second transition state in the aqueous cleavage of the Si-C bond of Si(OSiH3)2(OH)-CH3 (a cluster model of a low-k organosilicate) by water (helped by ethylenediamine), 3 further explicit waters, etchant at 1 mol/L, associative path; at this point: Si-C breaks and H transfer by ωB97M-V/SMD//B3LYP-D4 -> Wiberg bond order between the central Si and the leaving C 0.23, central Si atomic charge (IAO) 1.85 e, partial charge on the leaving carbon from intrinsic atomic orbital analysis -1.01 e